DFT results

a Si dangling bond (backed by two N and one O) with P in place of the Si near the interface of SiO2 on Si3N4, 0.7 Å into the amorphous Si3N4 from interface 2
functional: HISS
remark: one site in one model; shallow levels aren't counted; the defect moves or rebonds away from this site
preferred charge state for a Fermi level at the valence band top of amorphous Si3N4: 2 e
thermodynamically stable charge state for E_F at the a-Si3N4 CBM: -2 e